formula, symmetry, case, functional, remark, result
rhombohedral Tl2ScRbI6, #146, "V_I× defect (site 2 of 2), simulation box of 30 atoms", r2SCAN meta-GGA, -, total magnetization of the cell 1 μ_B; maximum local spin moment 0.492 μ_B
scheelite-type BaWO4, I41/a, "Gd substituting for W, 1 in 4", r2SCAN meta-GGA, -, total magnetization of the cell 4 μ_B; maximum local spin moment 6.747 μ_B
zinc-blende MgSe, -, "W_Mg defect, substitution level 1/27", r²SCAN+D3(BJ), -, total magnetization of the cell 4 μ_B; maximum local spin moment 2.507 μ_B
hexagonal NiBaO3, #186, "Sc_Ba defect, substitution level 1/6", DFT (PBEsol), -, total magnetization of the cell 1 μ_B; maximum local spin moment 0.221 μ_B
SnGeSi2O8, P-4, "N substituting for O (next to 1 Si), 1 in 16", r2SCAN meta-GGA, -, total magnetization of the cell 1 μ_B; maximum local spin moment 0.653 μ_B
trigonal AlGaB2N4, #156, "Ge_Ga defect (site 1 of 2), 25% Ge substitution", DFT (PBEsol), "doubtful: the moment doesn't fit the electron count, so bands are partly filled on this k-mesh", total magnetization of the cell 0.827 μ_B; maximum local spin moment 0.154 μ_B
rhombohedral MgCN2, #166, "Ga_Mg defect, 6.25% Ga substitution", DFT-LDA, -, total magnetization of the cell 0.924 μ_B; maximum local spin moment 0.442 μ_B
orthorhombic Al2InScN4, #25, "V_In× defect, simulation box of 32 atoms", GAM, "doubtful: the moment doesn't fit the electron count, so bands are partly filled on this k-mesh", total magnetization of the cell 1.852 μ_B; maximum local spin moment 0.151 μ_B
triclinic BiAs2S4, #1, "Te_As defect (site 4 of 4), substitution level 1/8", MS-PBEl, -, total magnetization of the cell 0.999 μ_B; maximum local spin moment 0.285 μ_B
orthorhombic AgCNS, #58, "W_Ag defect, substitution level 1/8", DFT (PBEsol), doubtful, total magnetization of the cell 1 μ_B
rock-salt PbTe, #225, "Ti_Pb defect, substitution level 1/16", DFT (PBEsol), "doubtful: the moment doesn't fit the electron count, so bands are partly filled on this k-mesh", total magnetization of the cell 1.493 μ_B; maximum local spin moment 1.211 μ_B
trigonal Mo4SSe2Te5, #156, "V_Se× defect (site 2 of 2), simulation box of 36 atoms", r2SCAN meta-GGA, doubtful, total magnetization of the cell 0.122 μ_B; maximum local spin moment 0.038 μ_B